Simulation summary

TASK run on O_i point defect near the interface of a-HfO2 on a-InGa3Zn2O8, a-HfO2, 0.1 Å from interface 2, neighbours 1 Hf + 2 O at q = +2, 2 Hf + 1 In at q = -2 (remark: one site in one model; shallow levels aren't counted) finished: stable charge state at the VBM of amorphous InGa3Zn2O8 = 0.00 e, q at E_F = E_CBM of amorphous InGa3Zn2O8 = -2 e